Task: estimate the MACE-MPA-0 (machine-learned potential) result for BaPbZr2O6 [I4mm] (+0.5% uniaxial strain along [100]).
Answer: energy relative to the unstrained cell 0.216 meV/atom and uniaxial stress, positive in tension 0.902 GPa

Q: What does GGA-PBEsol give for ordered Ba0.5Sr0.5ZrO3 [P4/mmm] (under uniaxial strain of +2.4% in the [001] direction)?
A: The energy relative to the unstrained cell is 6.949 meV/atom and the uniaxial stress, positive in tension is 6.419 GPa.

Task: estimate the MACE-MPA-0 (machine-learned potential) result for ordered Mg0.5Zn0.5Se [P3m1] (under uniaxial strain of +0.5% in the [1-100] direction).
Answer: energy relative to the unstrained cell 0.112 meV/atom and uniaxial stress, positive in tension 0.281 GPa

Q: What does MEAM (force field) give for bcc elemental iron [Im-3m] ((001) biaxial strain, ε = +1%)?
A: The energy relative to the unstrained cell is 1.635 meV/atom and the mean in-plane stress, positive in tension is 2.233 GPa.